Calculated properties

[PBEsol] Li2 Nb1 O6 V1 [R-3] (remark: doubtful): orientationally averaged effective hole mass (harmonic average) = 0.835 mₑ
[PBE] Nb1 Ru2 Ta1 [P4/mmm] (remark: doubtful: it includes the strain energy of another functional's geometry): formation energy per atom = -0.28 eV atom⁻¹
[PBE0+D4] Al5 As2 P3 [Imm2]: theoretical lowest direct bandgap = 2.707 eV
[PBEsol] GeGa2Te4 [I-4m2]: volume = 26.4 Å^3/atom